Simulation summary

Ag1 S1 Se1 Y1 (space group R-3m, No. 166), P_S, 1-in-8 replacement by PBEsol+SOC (remark: doubtful: the moment doesn't fit the electron count, so bands are partly filled on this k-mesh) => total magnetization of the cell 0.776 Bohr magnetons, highest spin magnetic moment among all atomic sites 0.160 Bohr magnetons, magnitude of the largest atomic orbital magnetic moment 0.001 Bohr magnetons
Hg1 I2 Pb2 S2(010) slab (space group C2/m, No. 12), thickness t = 11.1 Å by r²SCAN => surface formation energy 0.25 J/m²
Cl1 H2 Hg1 N1 (space group Pmma, No. 51), neutral N_i, 40-atom supercell by PBEsol+D3(BJ) => total magnetization of the cell 1 Bohr magnetons, highest spin magnetic moment among all atomic sites 0.421 Bohr magnetons
InAlS3 (space group C2/m) by DFT-LDA (remark: doubtful) => hole effective mass m_h* harmonically averaged over directions 1.236 m_e
Au1 Co2 Hf2(101) slab (space group P4/mbm, No. 127), thickness t = 10.2 Å by GGA-PBEsol => surface formation energy 2.15 J/m²
Au2 Ta3(001) slab (space group I4/mmm, No. 139), thickness t = 22.8 Å by HSE => theoretical VBM–CBM gap 0.00 eV
Ta4W (space group I4/m), (100) surface, 3.6 Å film by r2SCAN+SOC => WF 4.09 eV
I3 Tl1(010) slab (space group Pnma, No. 62), thickness t = 9.3 Å by SevenNet-l3i5 (machine-learned potential) => surface formation energy 0.02 J/m²